compound & symmetry & functional & remark & result \\
\hline
Tl2PO3 & Pbca & r²SCAN & - & volume 18.8 Å3/atom \\
AgY5Si2 & I4/mcm & r²SCAN & - & interband ε_2 at 0.5 eV 82; interband ε_2 at 0.75 eV 55; interband ε_2 at 1 eV 29; interband ε_2 at 1.25 eV 22; interband ε_2 at 1.5 eV 18; interband ε_2 at 2 eV 11 \\
Au8Ca3Sb & R3m & r²SCAN & - & calculated energy gap including spin-orbit interaction 0.00 eV \\
Bi3Nb12Ta & Pmmm & r²SCAN & - & plasma frequency ω_p 1.90 eV; v_F,rms 2.17 ×10⁵ m/s; product of electrical resistivity ρ and carrier mean free path λ 33.2 ×10⁻¹⁶ Ω m²; lowest Drude plasma frequency 1.81 eV; ω_p,max 1.98 eV; ρλ product along the best axis 31.8 ×10⁻¹⁶ Ω m² \\
TiBaAs2 & Cmcm & r²SCAN+rVV10 & elastically unstable & 11 component of the elastic stiffness tensor in Voigt notation 70.6 GPa; 12 component of the elastic stiffness tensor in Voigt notation 34.5 GPa; 13 component of the elastic stiffness tensor in Voigt notation 46.6 GPa; 22 component of the elastic stiffness tensor in Voigt notation 66.2 GPa; 23 component of the elastic stiffness tensor in Voigt notation 22.6 GPa; 33 component of the elastic stiffness tensor in Voigt notation 133 GPa \\
BeNa2S2 & Ibam & HSE & - & calculated energy gap 4.64 eV \\
Ag2HF3 & P-1 & r²SCAN & - & electron DOS effective mass 0.54 m0; 300 K effective density of conduction-band states N_C 1e+19 cm^-3; energy difference between the first and second conduction bands 3.20 eV; hole effective mass 6.9 m0; valence band DOS mass 9.4 m0; hole effective density of states (Nv) at 300 K 7.2e+20 cm^-3 \\
Rh3Cs2S4 & Fmmm & r²SCAN+rVV10 & - & effective electron mass in the a direction 2.1 m0; electron effective mass along [010] 3.6 m0 \\
Cu7Mg2Ca3 & R-3m & r²SCAN & - & plasma frequency ω_p 5.04 eV; v_F,rms 5.82 ×10⁵ m/s; product of electrical resistivity ρ and carrier mean free path λ 13.1 ×10⁻¹⁶ Ω m²; lowest Drude plasma frequency 4.63 eV; ω_p,max 5.79 eV; ρλ product along the best axis 9.93 ×10⁻¹⁶ Ω m² \\
In3TeCl7 & Cm & r²SCAN+rVV10 & - & In–Cl nearest-neighbor distance 2.54 Å; In–Te nearest-neighbor distance 2.80 Å \\
In3SnBi & P21/m & r²SCAN+rVV10 & - & 44 component of the elastic stiffness tensor in Voigt notation 15.6 GPa; 55 component of the elastic stiffness tensor in Voigt notation 43.3 GPa; 66 component of the elastic stiffness tensor in Voigt notation 16.2 GPa; 15 component of the elastic stiffness tensor in Voigt notation 10.7 GPa; 25 component of the elastic stiffness tensor in Voigt notation -22.3 GPa; 35 component of the elastic stiffness tensor in Voigt notation 13.3 GPa \\
Gd5O4(TeO3)2Br3 & C2/m & r²SCAN & - & occupation n_5p per Te atom 1.9; centre of gravity of the occupied Te 5p states with respect to the top of the valence band -4.30 eV; occupation n_4p per Br atom 5.5; centre of gravity of the occupied Br 4p states with respect to the top of the valence band -1.08 eV; occupation n_2p per O atom 4.9; centre of gravity of the occupied O 2p states with respect to the top of the valence band -2.18 eV \\
Sc4C2PS & P-6m2 & r²SCAN & - & interband ε_2 at 0.5 eV 2.4; interband ε_2 at 0.75 eV 7.7; interband ε_2 at 1 eV 13; interband ε_2 at 1.25 eV 9.3; interband ε_2 at 1.5 eV 7.8; interband ε_2 at 2 eV 8.2 \\
Ga3Sr4 & P-3 & r²SCAN & metallic, and in good metals electrons carry most of the heat & Pugh ratio (K/G) 2.08; longitudinal sound velocity 3.26 km s⁻¹; transverse acoustic velocity 1.76 km s⁻¹; average acoustic velocity 1.97 km s⁻¹; characteristic Debye temperature Θ 181 K; κ_ph,min 0.36 W/m-K \\
ilmenite-type zinc metagermanate & R-3 & GW (G0W0 from r²SCAN) & - & calculated energy gap 4.97 eV \\
Pt3RuLa6 & P2_1/c & r²SCAN & - & PDOS(E_F) of lanthanum 5d orbitals per eV per atom of La 0.69; PDOS(E_F) of lanthanum 4f orbitals per eV per atom of La 0.063; PDOS(E_F) of ruthenium 4d orbitals per eV per atom of Ru 0.18; PDOS(E_F) of platinum 5d orbitals per eV per atom of Pt 0.081 \\
Ca7Ag3N2 & Cmmm & r²SCAN & - & volume 23.5 Å3/atom \\
PbAg3Cl2F6 & C2/m & r²SCAN & - & magnitude of the Ag spin magnetic moment with spin-orbit coupling 0.16 μ_B \\
V3OF11 & P-1 & r²SCAN+U+rVV10 & - & volume 12.1 Å3/atom \\
MgHfPt6 & P4/mmm & r²SCAN & - & occupation n_5d per Hf atom 3.0; occupied Hf 5d band center relative to the Fermi level -3.72 eV; occupation n_5d per Pt atom 9.0; occupied Pt 5d band center relative to the Fermi level -3.42 eV \\
C24H16Cl4Cu2FeN8 & P-1 & r²SCAN+rVV10 & - & convex hull distance ΔE_hull 336 meV/atom; cohesive energy of the solid 5.06 eV/atom; crystallographic density D_x 1.98 g/cc \\
Bi4RuCl2 & I4/m & r²SCAN+rVV10 & - & effective mass of electrons in the (001) plane 0.77 m0; effective electron mass in the c direction 0.79 m0 \\
Rh6PtGa & C2/m & r²SCAN & - & average Bader volume of Rh 14.1 Å³; average Bader volume of Pt 15.8 Å³; average Bader volume of Ga 10.8 Å³ \\
TiCr2Ag3Se6 & C2/m & r²SCAN & - & Cr-site V_zz 0.52 ×10²¹ V/m²; (V_xx − V_yy)/V_zz at the Cr site 0.44; magnitude of C_Q(Cr) 1.88 MHz; max. NQR freq. (Cr) 0.969 MHz; Ti-site V_zz 6.59 ×10²¹ V/m²; (V_xx − V_yy)/V_zz at the Ti site 0.75 \\